{"compound": "a-InGaZnO4 (low density, 5.24 g/cc)", "system": "Ga atom (bonded to 4 O; 3.63 Å from the defect) at interstitial H (charge -1; as H on metal; nearest metals Ga at 1.6 Å, Zn at 3.1 Å, Zn at 3.2 Å, Ga at 3.2 Å and Zn at 3.3 Å)", "method": "r2SCAN meta-GGA", "remark": "such values missed their lab check; a learned potential made the glass; usually not the lowest form at this charge", "NQCC C_Q for Ga-71 [MHz]": 17.9, "asymmetry parameter of the nuclear quadrupole interaction": 0.50}